Calculated properties

Task: estimate the r²SCAN result for SrNiCuP2 (I-4m2).
Answer: E_f -0.7 eV per atom

Q: What does r²SCAN give for NaLi3Ag2Sb2 (P-4m2)?
A: The E_f is -0.5 eV per atom.

Task: estimate the r2SCAN+U result for Cs4PbFeO6 (Amm2).
Answer: E_f -1.5 eV per atom

Q: What does r²SCAN give for ZrCoSn (P-62m)?
A: The E_f is -0.4 eV per atom.

Task: estimate the r²SCAN result for RuRhAl4 (P4/mmm).
Answer: E_f -0.8 eV per atom

Task: estimate the r2SCAN+U result for Cs4RbTl3Ni8Cr12O48 (R3).
Answer: E_f -1.7 eV per atom

Q: What does r²SCAN give for NaScTi2O6 (R-3)?
A: The E_f is -3.2 eV per atom.

Q: What does r²SCAN give for CaMnB4 (Cmmm)?
A: The E_f is -0.4 eV per atom.